{"formula": "C-type yttrium oxide", "case": "Hf_Y–O_i center, charge state -1, C1 symmetry", "xc": "r2SCAN", "O–Hf bond length at the defect [Å]": 2.057, "net spin magnetic moment [μ_B]": 0}